{"compound": "α-cristobalite SiO₂ cut along the (101) plane and hydroxylated to 4.9 Q³ Si–OH groups per nm²", "system": "etch step (*O)3Si(CH3) + HF(g) + H2O(g) → (*O)3SiF + CH4(g) + H2O(g) (HF replacing CH3, with H2O as the proton's relay), cell area 1.63 nm²", "method": "HSE06-D3(BJ)//r2SCAN+rVV10 with a CCSD(T) cluster correction", "remark": "not checked against measurements", "E_coads (both molecules before reaction, negative when bound) [eV]": -1.20}